Computed values

When the (130) twin boundary in C54 TiSi2 (with a the shortest axis and c the longest) is calculated with RPBE (remark: not checked against measurements), the work of separation is 2.57 J/m².

When the band of the Ge-H stretch of GeH3 bonded to Ge (one mode per cell) at the reacting site before the step GeH3* → GeH* + H2(g) (at two bonded surface atoms (Ge-GeH3 and Ge-H)) on otherwise H-terminated Si(110) (1.3 nm² supercell) is calculated with DFT-PBEsol (remark: not checked against measurements), the infrared intensity (per cell, field normal to the surface) is 0.4 km/mol.

When the reaction CH3C(C)CH2* → CH3C(C)CH* + H* on Ru(0001) is calculated with harmonic transition-state theory on RPBE//rev-vdW-DF2, the log10 of the forward rate constant in s⁻¹ (200 °C) is 10.4, the log10 of the forward rate constant in s⁻¹ (300 °C) is 10.9, the log10 of the forward rate constant in s⁻¹ (400 °C) is 11.2 and the log10 of the backward rate constant in s⁻¹ (300 °C, per site at unit coverages) is 8.0.

When a Cl atom (bonded to Al and Ni of the surface) of reacted WCl6 (split into Cl4W (on Al and Ni) and 2 × Cl (on Al and Ni)) on bare NiAl(110) surface (surface coverage 1.08 nm⁻²) is calculated with r²SCAN ΔSCF on r²SCAN+rVV10 geometries (remark: not checked against measurements; other products may be lower), the core-level Cl 2p3/2 binding-energy shift (relative to Cl bonded to W in gaseous WCl6, after adding the adsorbate-free surface's work function) is -2.25 eV, the initial-state part of the Cl 2p3/2 shift (relative to Cl bonded to W in gaseous WCl6, after adding the adsorbate-free surface's work function) is -0.14 eV and the final-state (screening) part of the Cl 2p3/2 shift (relative to Cl bonded to W in gaseous WCl6, after adding the adsorbate-free surface's work function) is -2.11 eV.

When the Si PKA in SiO₂ (α-quartz type, PKA coordinated by 4 O, 180-atom supercell, 0 K, recoil direction [0.5 0.5 -1 -0.51], 36° from the direction to a bonded neighbor, impact parameter 0.7 Å with the O atom 3.4 Å ahead, PKA energy 39.1 eV, single trajectory) is calculated with r²SCAN molecular dynamics, the kinetic energy of the struck atom (at 3.43 fs) is 30.26 eV, the kinetic energy of the struck atom (at 4.85 fs) is 23.94 eV, the kinetic energy of the struck atom (at 7.2 fs) is 18.63 eV, the kinetic energy of the struck atom (at 10.96 fs) is 14.77 eV, the kinetic energy of the struck atom (at 16.38 fs) is 10.50 eV and the kinetic energy of the struck atom (at 24.28 fs) is 4.76 eV.

When the gas-phase dissociative ionization e⁻ + Rh(SiH3) → Rh⁺ + SiH3 + 2 e⁻ is calculated with PBE0-D3(BJ)//ωB97X-D3(BJ) (remark: not checked against measurements; an atom's spin-orbit lowering may be too small), the thermochemical threshold energy at 0 K is 10.31 eV.

We ran RPBE//r²SCAN+rVV10 on the etch reaction CuCl(s) + CH3COOH(g) → Cu(CH3COO)(g) + HCl(g) of CuCl(s) in F-43m (remark: only r2SCAN+rVV10 has a lab check's verdict) and found that its overall reaction energy per atom removed is 2.18 eV.

When an O atom (in CO; bonded to C; one of 2 alike) of reacted CoCp(CO)2 (split into C5H5Co (on Ir) and 2 × CO (on Ir)) on clean (111) surface of iridium (surface coverage 0.98 nm⁻²) is calculated with r²SCAN on r²SCAN+rVV10 geometries (remark: other products may be lower), the Bader charge of O (ground state) is -1.13 e, the Bader charge of O (with the core hole, counting its charge) is -0.71 e and the adsorbate's gain of Bader electrons with the core hole (which overstates the charge transfer) is 0.98.

When BaAu₂ in P6/mmm, no. 191 (relaxed using the r2SCAN functional) is calculated with r²SCAN + Boltzmann transport with a constant mean free path (remark: this method missed its lab check), the ordinary weak-field Hall coefficient at 295 K (negative if electron-like) (field along a) is -8.90 ×10⁻¹⁰ m³/C, the ordinary weak-field Hall coefficient at 295 K (negative if electron-like) (field along c) is -4.61 ×10⁻¹⁰ m³/C and the ordinary weak-field Hall coefficient at 295 K (negative if electron-like) (averaged over directions) is -7.47 ×10⁻¹⁰ m³/C.

When CuI adsorbed on Cu(111) is calculated with optB88-vdW//rev-vdW-DF2 (remark: the same calculation in rev-vdW-DF2 missed its lab check on binding energies), the harmonic free energy of adsorption at 10 Pa (200 °C) is -1.41 eV, the harmonic free energy of adsorption at 10 Pa (300 °C) is -1.17 eV and the harmonic free energy of adsorption at 10 Pa (400 °C) is -0.94 eV.

We ran HSE06 on r²SCAN+rVV10 geometries on zincblende AlN with 33.3% Sc cation substitution (no applied stress, one SQS realization with cell contents Al₃₂Sc₁₆N₄₈) (remark: not checked against measurements) and found that its highest filled level relative to the wurtzite phase's (aligned at the anions) is -0.19 eV and its lowest empty level relative to the wurtzite phase's (aligned at the anions) is -0.70 eV.

We ran PBEsol on rescaled r²SCAN geometries on an isolated 1.23 nm thick (111) slab of CoSi₂ in Fm-3m, no. 225 (12 atomic planes, both surfaces ending in Si 0.77 Å above the adjacent Co plane as cut, ordered O overlayer adsorbed on the upper surface at a coverage of 8.2 atoms nm⁻²) (remark: this method missed its lab check on elements' work functions) and found that its work function (mean of the top and bottom faces) is 6.01 eV.

We ran B2GP-PLYP-D3(BJ)//ωB97X-D3(BJ) on the gas-phase dissociative ionization e⁻ + Sn(SiMe3)Cl3 → SnCl3⁺ + SiMe3 + 2 e⁻ (remark: not checked against measurements) and found that its thermochemical threshold energy at 0 K is 11.87 eV.

We ran LAK on r²SCAN geometries on an O atom (bonded to 2 In and 1 Ga; to 3 In and 1 Ga without the defect; 3.71 Å from the defect) at interstitial H (charge -1; as a hydroxyl; nearest metals In at 2.5 Å, In at 2.5 Å, In at 2.6 Å, Zn at 2.9 Å and Ga at 3.1 Å) in InGaZnO₄ with an amorphous structure (remark: such values missed their lab check; a learned potential made the glass; metals trap two of the electrons, and in HSE06 such forms are almost never as stable as charge +1; includes a lasting rearrangement of the glass) and found that its quadrupole coupling C_Q of ¹⁷O is 4.59 MHz.

We ran ωB97X-D3(BJ) on gaseous Nb(NMe2)5 (name: pentakis(dimethylamido)niobium) and found that its Hirshfeld charge on the Nb atom is 0.85 e, its least positive Hirshfeld charge on one dimethylamido ligand is -0.18 e and its most positive Hirshfeld charge on one dimethylamido ligand is -0.14 e.

When the H-transfer step from adsorbed CH₃OH to the Rh(211) surface, CH₃OH* → CH₂OH* + H* is calculated with harmonic transition-state theory on RPBE//rev-vdW-DF2, the log10 of the forward rate constant in s⁻¹ (200 °C) is 6.0, the log10 of the forward rate constant in s⁻¹ (300 °C) is 7.0, the log10 of the forward rate constant in s⁻¹ (400 °C) is 7.6, the log10 of the backward rate constant in s⁻¹ (300 °C, per site at unit coverages) is 5.4 and the log10 of the reaction probability per collision from the gas (300 °C) is -7.6.